Computed values

B4 magnesium selenide was studied in DD-r2SCANH, where its calculated largest gap near EF equals 4.657 eV and its calculated E_gap (HOMO-LUMO) equals 4.657 eV. In experiments on MgSe (zincblende, F-43m), the band gap is 4.0 eV. Within HSE, ScIn3Al4N8 (P3m1) is found to have a calculated largest gap near EF of 1.897 eV and a calculated E_gap (HOMO-LUMO) of 1.897 eV.